Calculated properties

crystal  space group  case  theory  remark  result
trigonal Nb₂Se₃  P3m1, trigonal  2D form, 2 layers  LDA  doubtful  electron work function 5.42 eV
cubic CMg₆SiTe₂  Fm3̄m, cubic  -  r2SCAN  -  electron band mass 0.32 m_e
tetragonal PSiTa  P4/nmm, tetragonal  (100) face, 10.2 Å film  HISS  -  electronic DOS in a window of about ±0.2 eV centered on the Fermi energy 0.156 states/eV per atom
hexagonal GaHfPd  P6̄2c, hexagonal  Ni_Pd defect (10-fold site), 1 in 12  r2SCAN+rVV10  -  electronic DOS in a window of about ±0.4 eV centered on the Fermi energy 0.365 states/eV per atom
HfGe2BiO8  I-4m2  -  HSE06  -  electronic DOS in a window of about ±0.4 eV centered on the Fermi energy 0.126 states/eV per atom
tetragonal Au₄Cu  I4/m, tetragonal  (100) face, 12.8 Å film  TM  -  electron work function 4.92 eV
tetragonal Pd₅Ti₃  P4/mmm, tetragonal  Cd_Ti defect (next to 10 Pd and 4 Ti), 1 in 12  HSE06  -  electronic DOS in a window of about ±0.4 eV centered on the Fermi energy 0.524 states/eV per atom
tetragonal BaCuSi  P4/nmm, tetragonal  (100) face, 4.2 Å film  rev-vdW-DF2  doubtful: it includes the strain energy of another functional's geometry  surface formation energy 0.80 J m-2